Computed values

With DFT-PBEsol, we obtain for the (001) surface of HfPtGe [Pnma] (7.6 Å film) an E<sub>vac</sub> − E<sub>F</sub> of 3.74 eV.
Calculations on the (100) ZnAgSrSi<sub>2</sub> surface [I-4m2, No. 119] (slab thickness = 6.4 Å) with DFT-HSE06 (remark: doubtful: it includes the strain energy of another functional's geometry) yield an E<sub>surf</sub> of 1.04 J m-2.
With vdW-DF-cx+SOC, we obtain for the (010) surface of PuNiC2 [Amm2] (4.5 Å film) an E<sub>vac</sub> − E<sub>F</sub> of 3.76 eV.
With SCAN+rVV10, we obtain for the (110) In<sub>4</sub>MgSr<sub>5</sub> surface [P4/mmm, No. 123] (slab thickness = 5.7 Å) a density of states N(E) averaged over approximately E<sub>F</sub> ± 0.2 eV of 0.836 states/eV per atom.
With DFT-HSE06, we obtain for a neutral Si-on-Ge antisite defect (Si<sub>Ge</sub>) (site 5 of 5) in Sn<sub>4</sub>SiGe<sub>5</sub> [Cm, No. 8] (30-site supercell) a density of states N(E) averaged over approximately E<sub>F</sub> ± 0.4 eV of 0.033 states/eV per atom.
With DFT (LDA), we obtain for Hf-site Zr (Zr<sub>Hf</sub>) (site 2 of 2) in TiHf<sub>3</sub>N<sub>4</sub> [Cmmm, No. 65] (8.33% Zr doping) a density of states N(E) averaged over approximately E<sub>F</sub> ± 0.4 eV of 0.379 states/eV per atom.
With DFT-r2SCAN, we obtain for S-site I (I<sub>S</sub>) (next to 3 Hg and 1 Mg) in Hg<sub>2</sub>MgS<sub>3</sub> [Cmc2<sub>1</sub>, No. 36] (1 out of 18) a cell parameter a of 12.47 Å, a b of 7.215 Å, a unit-cell parameter c of 6.838 Å, a doped-site bond distance d<sub>avg</sub>, averaged over the 4 nearest neighbours of 3.037 Å and a ΔV/V (per-atom volumes) of 3.267 %.
With vdW-DF3-opt2, we obtain for a 2D slab of ScSbSe<sub>2</sub>Te (remark: doubtful) an electron affinity (EA) of 4.09 eV.
Calculations on the (11-20) surface of BaHfAs2 [R-3m] (4.0 Å film) with DFT-HSE06 yield an electron affinity (EA) of 2.57 eV.
With DFT-r2SCAN, we obtain for Cu2BiSbS2F4 [Amm2] a CBM effective mass of 0.46 m₀.
With r2SCAN+rVV10, we obtain for the (11-20) CdBeSSe surface [P3m1, No. 156] (slab thickness = 5.7 Å) an ionisation energy of 6.00 eV.
Calculations on Al<sub>5</sub>P<sub>2</sub>As<sub>2</sub>Sb [Cm, No. 8] with DFT-HSE06 yield a heat of formation of -0.57 eV/atom.
Calculations on AlMo [Fd-3m, No. 227] with DFT-r2SCAN (remark: doubtful) yield an average band velocity magnitude at E<sub>F</sub> of 4.580 10⁵ m/s.
Calculations on the (100) CoIr<sub>2</sub>Mn surface [I-4m2, No. 119] (slab thickness = 7.3 Å) with mBEEF (remark: doubtful) yield an E<sub>vac</sub> − E<sub>F</sub> of 4.91 eV.
With DFT-PBEsol, we obtain for the (110) GaOsNbMg surface [F-43m, No. 216] (slab thickness = 19.9 Å) an E<sub>surf</sub> of 2.02 J m-2.
Calculations on a neutral vacant In site (Va<sub>In</sub>) (site 5 of 6) in Ga<sub>2</sub>In<sub>6</sub>P<sub>3</sub>As<sub>5</sub> [P1, No. 1] (32-atom supercell, referenced to the pure elements) with DFT-r2SCAN yield an E<sub>form</sub> of 4.12 eV.
Calculations on the (001) Lu<sub>2</sub>Te<sub>3</sub> surface [Fddd, No. 70] (slab thickness = 12.6 Å) with DFT-r2SCAN yield an E<sub>surf</sub> of 0.40 J m-2.
With DFT-HSE06, we obtain for Cd-site Sb (Sb<sub>Cd</sub>) (next to 4 Te) in Cd<sub>4</sub>STe<sub>3</sub> [Pmm2, No. 25] (1 out of 16) (remark: doubtful) a total magnetic moment per cell of 1 μ_B.
With PBEsol+DMFT, we obtain for Cr2AgS4 [C2/m] a largest screened d-shell local moment in the paramagnetic phase of 2.918 μ_B and a largest instantaneous d-electron local moment of 3.196 μ_B.
Calculations on a neutral Se-on-S antisite (site 3 of 3) in Pb8S7Se [Cmmm] (32-atom cell, from the pure elements) with DFT-r2SCAN (remark: doubtful: it includes the strain energy of another functional's geometry) yield an E<sub>form</sub> of 0.12 eV.
Calculations on a neutral Fe vacancy in Ti2FeIr [P4/mmm] (32-atom cell, from the pure elements) with MS0 (remark: doubtful: it includes the strain energy of another functional's geometry) yield an E<sub>form</sub> of 1.54 eV.
With DFT-r2SCAN, we obtain for Zn-site vanadium in wurtzite ZnS (1 out of 24) a total magnetic moment per cell of 3 μ_B and a maximum local spin moment of 2.412 μ_B.
Calculations on Mn substituting for Mo in A15 Mo3Sn [Pm-3n] (1 in 24) with DFT-r2SCAN yield a ΔE<sub>sub</sub> of 0.31 eV.
With DFT-PBEsol, we obtain for InAl<sub>2</sub>Cu<sub>4</sub>BS<sub>8</sub> [C2, No. 5] an atomic volume of 17.5 Å^3/atom.